Simulation summary

hexagonal Co in P6₃/mmc, randomly distributed substitutional Si on Co sites, c = 12.0/100 per lattice site, FM starting guess, static ions, averaged over current directions by PBEsol + Kubo-Greenwood (remark: not checked against measurements) -> ρ0↑ (↑ = spin parallel to the starting moments) 57 uOhm cm, residual electrical resistivity of the down-spin subband alone (initial moments taken as spin up) 210 uOhm cm
a-Co₆₅Al₃₅, melt-quenched, begun with parallel moments, atoms at rest by LDA + Kubo-Greenwood on PBEsol geometries (remark: the same calculation in PBEsol missed its lab check on glasses; one sample is partly crystalline; a learned potential made the glass) -> residual resistivity of one spin channel alone (spin parallel to the starting moments) 200 μΩ cm, residual resistivity of one spin channel alone (spin antiparallel to the starting moments) 300 μΩ cm